Cu7Ag (Fm-3m) by MACE-MPA-0 (machine-learned potential) → aggregate compressional wave velocity V_P 4.547 km/s, transverse elastic wave velocity in the polycrystal 2.245 km/s, Debye temperature from elastic constants 320.3 K
KSiH3 (P21/m, no. 11) by PET-OMAD-S (machine-learned potential) (remark: without LO-TO splitting) → highest phonon wavenumber at q = 0 (without LO–TO splitting) 1842 cm⁻¹
LaPd2Au (R-3m) by PBEsol → ρ(300 K) 19.8 uOhm cm
CdI2-type ZrTe2, +3% uniaxial deformation along [11-20] by r²SCAN → density of electronic states g(E) within roughly 0.2 eV on either side of the Fermi level 0.193 states/eV per atom, mean Fermi velocity ⟨v_F⟩ 3.652 10⁵ m/s